{"formula": "C₆H₇O₇⁻ anion in water", "case": "singlet, protonated at alcohol O and carboxyl O ×2; ligand, in any protonation state: citrate", "xc": "B3LYP-D4/C-PCM with no outer waters", "maximum harmonic vibrational wavenumber [cm-1]": 3696}
{"formula": "an extra Al atom in amorphous SiOₓ with x = 1.75", "case": "mean over cells' lowest sites", "xc": "PBEsol on r²SCAN geometries", "remark": "not checked against measurements; the glass is a bond-switching model", "(+/3+) transition level above the valence band [eV]": 0.05, "(0/+) donor level above the valence band [eV]": 2.83}
{"formula": "(101)-oriented α-cristobalite SiO₂ with 4.9 × 10¹⁴ surface F atoms/cm²", "case": "surface F atom (bonded to Si, and to Al of the adsorbate; 0.4 Å below the adsorbate-free surface's top heavy atom) beside intact adsorbed AlCl3, surface concentration Γ = 0.61 nm⁻²", "xc": "r²SCAN+rVV10", "F–Si bond length [Å]": 1.64, "surface–adsorbate F–Al bond length [Å]": 1.98}
{"formula": "amorphous In-Ga-O with In:Ga = 3:1", "case": "O atom (bonded to 2 In and 1 Ga; 2.03 Å from the defect) at interstitial H (charge +1; as a hydroxyl; nearest metals In at 2.6 Å, In at 2.7 Å, In at 2.8 Å, Ga at 2.9 Å and In at 3.5 Å)", "xc": "r2SCAN", "remark": "not checked against measurements; a learned potential made the glass; without the cell's charged background, about 0.2 eV higher per unit of positive charge; with the core hole its sign may differ", "initial-state chemical shift of the O 1s binding energy from its mean in the defect-free film [eV]": 0.19, "initial-state chemical shift of the O 1s XPS binding energy from the same atom's defect-free value [eV]": 0.24}